Calculated properties

Compound & Space group & Case & measured & Theory & Remark & Result \\
\hline
AlGa3In4P8 & Pm & - & - & DD-RSH-CAM & - & calculated largest energy gap near the Fermi level 1.831 eV; calculated highest occupied to lowest unoccupied eigenvalue gap 1.831 eV \\
IrPdV14 & Pm-3m & - & - & r2SCAN & doubtful: the average over energy may be far from the value at the Fermi level itself, and can even change the other way & near-Fermi-level density of states (DOS, window half-width ≈ 0.4 eV) 1.152 states/eV per atom \\
LaIr2In2 & I4/mmm & (100) surface, 4.3 Å film & - & PBEsol & - & E_vac − E_F 3.87 eV \\
CoFe3(100) surface & P4/nmm & slab thickness = 7.0 Å & - & PBEsol & - & near-Fermi-level density of states (DOS, window half-width ≈ 0.2 eV) 1.041 states/eV per atom; electron spin polarization in an energy window around E_F -52.80 %; largest local spin magnetic moment μ_spin 2.942 μ_B \\
Zr3MgC2 & P6_3/mmc & neutral interstitial Zr, 36-atom supercell, referenced to the pure elements & - & PET-OMat-S (machine-learned potential) & - & formation energy E_f 1.30 eV \\
AlIn2MgSr & I-4m2 & Sn on the Mg site, 1 in every 5 substituted & - & TM & doubtful: it includes the strain energy of another functional's geometry & substitutional energy 0.25 eV \\
tetragonal trizinc diphosphide & - & vanadium on the Zn site (site 3 of 3), 1 in every 24 substituted & - & r2SCAN & - & total magnetic moment per cell 3 μ_B; largest local spin magnetic moment μ_spin 2.266 μ_B \\
Ni2PtRh(110) surface & P4mm & slab thickness = 3.8 Å & - & PBEsol+SOC & - & near-Fermi-level density of states (DOS, window half-width ≈ 0.2 eV) 2.080 states/eV per atom; largest local spin magnetic moment μ_spin 0.696 μ_B; max. abs. orbital moment on a single atom 0.058 μ_B \\
GaNi2V & I4/mmm & - & - & r2SCAN & doubtful: it relaxed to a cell whose proportions differ from the given one's by over 8% & near-Fermi-level density of states (DOS, window half-width ≈ 0.4 eV) 0.872 states/eV per atom \\
AgNaF2 & P6_3/mmc & K on the Na site, 1 in every 8 substituted & - & PBEsol & - & median energy of optical excitations 8.542 eV \\
HgCdMgS3 & Imm2 & - & - & PBEsol & - & E_form -0.75 eV/atom \\
GaAlBN3 & Cmc21 & neutral N interstitial, 24-atom cell & - & HISS & - & calculated highest occupied to lowest unoccupied eigenvalue gap 2.727 eV; total magnetic moment per cell 1 μ_B; largest local spin magnetic moment μ_spin 0.256 μ_B \\
VO2 & P-1 & (010) surface, 10.0 Å film & - & HSE06 & doubtful: it includes the strain energy of another functional's geometry & surface energy σ 0.47 J/m^2 \\
Cd3ZnS4 & Amm2 & - & - & HSE06 & - & unit-cell edge length a 4.071 Å; unit-cell edge length b 8.166 Å; c lattice constant 11.57 Å \\
AlZnLa(110) surface & C2/m & slab thickness = 3.9 Å & - & BLYP & - & near-Fermi-level density of states (DOS, window half-width ≈ 0.2 eV) 1.317 states/eV per atom \\
SnPtSc2(110) surface & P4/mmm & slab thickness = 4.6 Å & - & PET-OMAD-S (machine-learned potential) & - & surface energy σ 0.96 J/m^2 \\
h-lithium manganese borate & - & neutral F interstitial, periodic cell with 36 atoms & - & PBEsol & not the ground state & calculated highest occupied to lowest unoccupied eigenvalue gap 0.022 eV \\
dicalcium stannate & Imma & In on the Sn site, 1 in every 4 substituted & undoped Ca2SnO4 (Pbam): band gap 5.05 eV & LDA & doubtful: the moment doesn't fit the electron count, so bands are partly filled on this k-mesh & calculated largest energy gap near the Fermi level 2.187 eV; calculated highest occupied to lowest unoccupied eigenvalue gap 0.000 eV \\
L12 AgPt3(311) surface & - & slab thickness = 4.8 Å & - & HSEsol & - & E_vac − E_F 5.61 eV \\
Sc4BBrCl4 & C2/m & neutral Cl vacancy (4-fold site), 30-atom cell & - & PBEsol & - & near-Fermi-level density of states (DOS, window half-width ≈ 0.4 eV) 0.462 states/eV per atom \\
TiNb2 & I4/mmm & (101) surface, 12.4 Å film & - & r2SCAN & - & surface energy σ 2.06 J/m^2 \\
PdMnP(100) surface & P4/nmm & slab thickness = 3.6 Å & - & HSE06 & - & calculated energy band gap 0.00 eV \\
MnSbTe & P3m1 & sheet, 1 monolayer & - & rev-vdW-DF2+SOC & - & net magnetization 0.90 μB/atom \\
GaZnAu6Ba2 & R-3m & Si on the Ga site, 1 in every 4 substituted & - & PBEsol & - & substitutional energy -0.15 eV \\
RuSrPF(100) surface & P4/nmm & slab thickness = 8.0 Å & - & r2SCAN & - & average distance from each atom to its closest neighbor 2.340 Å; height difference between the highest and lowest nuclei in the film 6.165 Å; minimum interatomic distance 2.253 Å \\
Nb3Ca2O8 & C2/m & neutral Nb vacancy (site 2 of 2), 26-atom supercell, referenced to the pure elements & - & AM05 & doubtful: it includes the strain energy of another functional's geometry & formation energy E_f 0.59 eV \\
HgInAsSe & R3m & Ti substituting for In, 1 in 7 & - & r2SCAN & doubtful: the run may have ended in a false, metastable or unconverged electronic or spin state & calculated largest energy gap near the Fermi level 0.283 eV; calculated highest occupied to lowest unoccupied eigenvalue gap 0.000 eV \\
Ag4Sr2Te3S & Amm2 & - & - & HSE06 & doubtful: two programs disagree under PBEsol & unit-cell edge length a 6.132 Å \\
Ca2AgO6I & R3 & Pd substituting for Ag, 1 in 4 & - & r2SCAN & doubtful: it includes the strain energy of another functional's geometry & substitutional energy 1.40 eV \\
Ga2Mg4N(110) surface & I4_1/amd & slab thickness = 6.0 Å & - & r2SCAN & - & surface energy σ 1.22 J/m^2 \\
BiZnAg & C2/m & Cu on the Zn site, 1 in every 8 substituted & - & PBEsol & - & substitutional energy 0.15 eV \\
YAuSi & Pnma & - & - & r2SCAN & - & near-Fermi-level density of states (DOS, window half-width ≈ 0.4 eV) 0.338 states/eV per atom \\